Computed values

| Formula | System | Functional | Remark | Zr 3d5/2 core ionization energy (relative to the vacuum level of the surface with no adsorbate, calibrated using one experimental peak) [eV] |
|---|---|---|---|---|
| bare (-111) surface of monoclinic ZrO2 | surface Zr atom (bonded to 6 O, and to O of the adsorbate; 1.3 Å below the adsorbate-free surface's top heavy atom) beside intact adsorbed CF3COOH, surface concentration Γ = 0.75 nm⁻² | r²SCAN ΔSCF on r²SCAN+rVV10 geometries | its lab check passed, but had no case like this; its calibration, in a metal, may not carry over; at best metastable, as a reacted form is lower; a bond of the surface opens; less sure for a transition metal in a compound | 186.88 |